First-principles data

Q: What does rev-vdW-DF2//r2SCAN+rVV10 give for the reaction Ni(CO)4 → Ni(CO)3* + CO (neutral ligand's displacement) on low-cristobalite SiO2(101) with 4.9 single silanol groups per square nanometre (1.63 nm² supercell) (remark: not checked against measurements)?
A: The E_ads before reaction (negative = bound) is -0.38 eV, the reaction energy ΔE, separated reactants → separated products is 0.85 eV, the energy of the separated products relative to the separated reactants, at the best site found is 0.72 eV, the energy change from separated reactants to products still adsorbed on the surface is 0.72 eV and the E_des (product) is 0.13 eV.